We ran LAK on r2SCAN geometries on a Ga atom (bonded to 4 O; 2.97 Å from the defect) at interstitial H (charge +1; as a hydroxyl; nearest metals Ga at 2.4 Å, In at 2.5 Å, Ga at 2.5 Å, Ga at 2.8 Å and Ga at 3.0 Å) in non-crystalline In–Ga–Zn oxide with [In]:[Ga]:[Zn] = 2:3:1 (remark: such values missed their lab check; a learned potential made the glass; includes a lasting rearrangement of the glass; the sign means little, as η is near 1) and found that its ⁷¹Ga QCC (C_Q) is 7.2 MHz.
When a Ga atom (bonded to 4 O; to 5 O without the defect; 2.37 Å from the defect) at an O vacancy (charge 0; the missing O was bonded to 3 Ga; nearest metals Ga at 1.5 Å, Ga at 1.8 Å, Ga at 2.4 Å, Ga at 2.9 Å and In at 3.6 Å) in amorphous In-Ga oxide (In:Ga = 1:5) is calculated with LAK on r2SCAN geometries (remark: such values missed their lab check; a learned potential made the glass), the ⁷¹Ga QCC (C_Q) is 18.2 MHz.
When a Ga atom (neighbours O at 1.88, 1.88, 1.92 and 2.03 Å; H at 1.69 Å; nearest metal Ga at 3.01 Å; 1.69 Å from the defect) at an O vacancy holding one H (charge -1; as H on metal; the missing O was bonded to 1 In, 1 Ga and 1 Zn; nearest metals Ga at 1.7 Å, Zn at 1.7 Å, In at 2.4 Å, Ga at 2.6 Å and In at 2.9 Å) in InGaZnO4 (amorphous) is calculated with r²SCAN (remark: such values missed their lab check; a learned potential made the glass; it may ionize in a larger cell; metals trap two of the electrons, and in HSE06 such forms are almost never as stable as charge +1), the ⁷¹Ga QCC (C_Q) is -11.1 MHz and the quadrupolar asymmetry parameter ηQ is 0.86.
We ran HSE06 on r2SCAN geometries on a Ga atom (bonded to 4 O; 3.96 Å from the defect) at an O vacancy (charge 0; the missing O was bonded to 3 In and 1 Zn; nearest metals In at 1.9 Å, In at 2.2 Å, Zn at 2.5 Å, In at 2.6 Å and Ga at 3.2 Å) in non-crystalline In–Ga–Zn oxide with [In]:[Ga]:[Zn] = 4:1:1 (remark: such values missed their lab check; a learned potential made the glass) and found that its ⁷¹Ga QCC (C_Q) is 23.2 MHz.
We ran r²SCAN on a Ga atom (bonded to 4 O; to 5 O without the defect; 2.04 Å from the defect) at an O vacancy holding two H (charge +2; as one H on metal and a hydroxyl; the missing O was bonded to 3 Ga; nearest metals Ga at 1.9 Å, Ga at 2.0 Å, Ga at 2.1 Å, Zn at 3.0 Å and Ga at 3.1 Å) in amorphous Ga-Zn oxide (Ga:Zn = 5:1) (remark: such values missed their lab check; a learned potential made the glass) and found that its ⁷¹Ga QCC (C_Q) is -21.6 MHz and its quadrupolar asymmetry parameter ηQ is 0.54.
When a Ga atom (bonded to 5 O; 2.48 Å from the defect) at interstitial H (charge -1; as a hydroxyl; nearest metals Ga at 2.5 Å, In at 2.7 Å, In at 2.9 Å, In at 2.9 Å and In at 2.9 Å) in non-crystalline In–Ga–Zn oxide with [In]:[Ga]:[Zn] = 10:1:1 is calculated with r²SCAN (remark: such values missed their lab check; a learned potential made the glass; metals trap two of the electrons, and in HSE06 such forms are almost never as stable as charge +1; the sign means little, as η is near 1), the ⁷¹Ga QCC (C_Q) is -13.8 MHz and the quadrupolar asymmetry parameter ηQ is 0.92.
When a Ga atom (bonded to 5 O; 4.00 Å from the defect) at interstitial H (charge -1; as a hydroxyl; nearest metals Ga at 2.4 Å, In at 2.5 Å, In at 2.8 Å, In at 3.0 Å and In at 3.6 Å) in non-crystalline In–Ga–Zn oxide with [In]:[Ga]:[Zn] = 3:2:1 is calculated with HSE06 on r2SCAN geometries (remark: such values missed their lab check; a learned potential made the glass; it may ionize in a larger cell; metals trap two of the electrons, and in HSE06 such forms are almost never as stable as charge +1), the ⁷¹Ga QCC (C_Q) is 24.1 MHz.
We ran LAK on r2SCAN geometries on a Ga atom (neighbours O at 1.80, 1.87 and 1.94 Å; H at 1.61 Å; nearest metal Ga at 3.19 Å; 1.61 Å from the defect) at an O vacancy holding two H (charge +2; as one H on metal and a hydroxyl; the missing O was bonded to 2 Ga and 1 Zn; nearest metals Ga at 1.8 Å, Zn at 2.2 Å, Ga at 2.9 Å, Zn at 3.1 Å and Ga at 3.2 Å) in amorphous Ga-Zn oxide (Ga:Zn = 1:1) (remark: such values missed their lab check; a learned potential made the glass) and found that its ⁷¹Ga QCC (C_Q) is 15.6 MHz and its quadrupolar asymmetry parameter ηQ is 0.80.
We ran r²SCAN on a Ga atom (bonded to 4 O; 2.85 Å from the defect) at interstitial H (charge +1; as a hydroxyl; nearest metals Ga at 2.4 Å, Zn at 2.5 Å, Zn at 2.6 Å, Zn at 2.8 Å and Ga at 2.9 Å) in non-crystalline Ga-Zn oxide of metal composition Ga:Zn = 1:2 (remark: such values missed their lab check; a learned potential made the glass; includes a lasting rearrangement of the glass) and found that its ⁷¹Ga QCC (C_Q) is 9.7 MHz and its quadrupolar asymmetry parameter ηQ is 0.82.
When a Ga atom (bonded to 5 O; to 4 O without the defect; 2.63 Å from the defect) at interstitial H (charge -1; as a hydroxyl; nearest metals Zn at 2.4 Å, Zn at 2.4 Å, Zn at 2.5 Å, Ga at 2.6 Å and Zn at 2.8 Å) in amorphous Ga-Zn oxide (Ga:Zn = 1:5) is calculated with r²SCAN (remark: such values missed their lab check; a learned potential made the glass; metals trap two of the electrons, and in HSE06 such forms are almost never as stable as charge +1; the sign means little, as η is near 1), the ⁷¹Ga QCC (C_Q) is -14.5 MHz and the quadrupolar asymmetry parameter ηQ is 0.98.
We ran r²SCAN on a Ga atom (bonded to 4 O; 3.21 Å from the defect) at an O vacancy (charge +2; the missing O was bonded to 2 In and 1 Ga; nearest metals In at 2.3 Å, In at 2.3 Å, Ga at 3.2 Å, Ga at 3.3 Å and Ga at 3.3 Å) in non-crystalline In–Ga–Zn oxide with [In]:[Ga]:[Zn] = 1:1:2 (remark: such values missed their lab check; a learned potential made the glass; includes a lasting rearrangement of the glass) and found that its ⁷¹Ga QCC (C_Q) is -17.3 MHz and its quadrupolar asymmetry parameter ηQ is 0.21.
When a Ga atom (bonded to 4 O; 3.21 Å from the defect) at an O vacancy holding two H (charge +2; as one H on metal and a hydroxyl; the missing O was bonded to 1 In, 1 Ga and 1 Zn; nearest metals Ga at 1.7 Å, In at 2.3 Å, Zn at 2.4 Å, In at 3.3 Å and Zn at 3.4 Å) in non-crystalline In–Ga–Zn oxide with [In]:[Ga]:[Zn] = 2:1:2 is calculated with HSE06 on r2SCAN geometries (remark: such values missed their lab check; a learned potential made the glass), the ⁷¹Ga QCC (C_Q) is -14.6 MHz.